Computed values

| compound | case | method | nearest-neighbour Sb–S distance, charge state +3 [Å] | displacement of Sb from the lattice site in charge state +3 [Å] | nearest-neighbour Sb–S distance, charge state +2 [Å] | displacement of Sb from the lattice site in charge state +2 [Å] | nearest-neighbour Sb–S distance, charge state +1 [Å] | displacement of Sb from the lattice site in charge state +1 [Å] |
|---|---|---|---|---|---|---|---|---|
| cubic ZnS | point defect Sb_Zn | DD-RSH-CAM | 2.36 | 0.02 | 2.46 | 0.05 | 2.53 | 0.54 |